Calculated properties

Ba₄Zr₃O₁₀ [I4/mmm], at 12 GPa / r2SCANh / calculated energy gap 4.70 eV
Nb₄Ga₂GeC [P3̄m1] / SevenNet-l3i5 (machine-learned potential) (remark: doubtful: it relaxed to a cell whose proportions differ from the given one's by over 8%) / volume 16.3 Å3/atom
Mn₂Pt [P3̄m1], at 20 GPa / BEEF-vdW / DOS near E_F (about ±0.2 eV) 0.712 states/eV per atom / degree of spin polarisation around E_F 59.33 % / largest local magnetic moment (spin contribution) 3.442 Bohr magnetons
BeHg₄S₅ [R3m] / mBEEF (remark: doubtful: it includes the strain energy of another functional's geometry) / formation enthalpy -0.26 eV atom⁻¹